DFT results

## Sc7Ga5Ge6O30 (P1)
r²SCAN results
Voigt–Reuss–Hill shear modulus: 65.73 GPa
Hill-averaged Young's modulus: 173.5 GPa
ΔH_mix relative to Sc2GeO5 (C2/c) and Ga2GeO5 (C2/c): 25.17 meV per atom
Poisson's ratio from the Hill-averaged bulk and shear moduli: 0.320
aggregate compressional wave velocity V_P: 7.388 km/s
shear sound speed (polycrystalline): 3.801 km/s

## scandium cobalt silicide (Sc2Co2Si) (C2/c, No. 15)
MACE-MPA-0 (machine-learned potential) results
Voigt–Reuss–Hill shear modulus: 46.55 GPa
Hill-averaged Young's modulus: 123.0 GPa
Poisson's ratio from the Hill-averaged bulk and shear moduli: 0.321
aggregate compressional wave velocity V_P: 5.835 km/s
shear sound speed (polycrystalline): 2.996 km/s
Debye temperature from elastic constants: 404.1 K

## Ti2MoGe2Si4 (C222, No. 21)
PET-OMat-S (machine-learned potential) results
Voigt–Reuss–Hill shear modulus: 107.2 GPa
Hill-averaged Young's modulus: 259.6 GPa
Poisson's ratio from the Hill-averaged bulk and shear moduli: 0.211
aggregate compressional wave velocity V_P: 7.163 km/s
shear sound speed (polycrystalline): 4.337 km/s
Debye temperature from elastic constants: 584.7 K

## Fe-Co-Al compound Fe4CoAl2 (R-3m, No. 166)
SevenNet-0 (machine-learned potential) results
Voigt–Reuss–Hill shear modulus: 62.41 GPa
Hill-averaged Young's modulus: 164.1 GPa
second-order elastic constant C11: 258.4 GPa
second-order elastic constant C12: 109.1 GPa
second-order elastic constant C13: 75.12 GPa
second-order elastic constant C33: 288.9 GPa

## La2Cr4Si3GeC2 (I4mm, No. 107)
MACE-MPA-0 (machine-learned potential) results
Voigt–Reuss–Hill shear modulus: 86.71 GPa
Hill-averaged Young's modulus: 214.4 GPa
largest normal-mode wavenumber at the simulation cell's Brillouin-zone center: 528.9 cm-1
ΔH_mix relative to LaCr2Si2C (P4/mmm) and LaCr2Ge2C (P4/mmm): 1.791 meV per atom
Poisson's ratio from the Hill-averaged bulk and shear moduli: 0.236
aggregate compressional wave velocity V_P: 6.362 km/s

## Cs3Ag3AsP (R3m, No. 160)
PET-OMat-S+D3(BJ) (machine-learned potential) results
Voigt–Reuss–Hill shear modulus: 5.82 GPa
Hill-averaged Young's modulus: 15.92 GPa
largest normal-mode wavenumber at the simulation cell's Brillouin-zone center: 298.8 cm-1
ΔH_mix relative to Cs3Ag3P2 (R-3m) and Cs3Ag3As2 (R-3m): 1.000 meV per atom
Poisson's ratio from the Hill-averaged bulk and shear moduli: 0.366
aggregate compressional wave velocity V_P: 2.263 km/s

## Mg2Hg2SeS3 (Pm, No. 6)
GGA-PBEsol results
Voigt–Reuss–Hill shear modulus: 16.14 GPa
Hill-averaged Young's modulus: 44.12 GPa
largest normal-mode wavenumber at the simulation cell's Brillouin-zone center: 344.6 cm-1
ΔH_mix relative to MgHgSe2 (Pmn21) and MgHgS2 (Pmn21): 14.80 meV per atom
Poisson's ratio from the Hill-averaged bulk and shear moduli: 0.367
aggregate compressional wave velocity V_P: 3.833 km/s

## Co-Pd-Ni compound Co7Pd4Ni3 (P3m1, No. 156)
PET-OMat-S (machine-learned potential) results
Voigt–Reuss–Hill shear modulus: 69.43 GPa
Hill-averaged Young's modulus: 185.1 GPa
second-order elastic constant C11: 300.0 GPa
second-order elastic constant C12: 146.4 GPa
second-order elastic constant C13: 114.2 GPa
second-order elastic constant C33: 311.9 GPa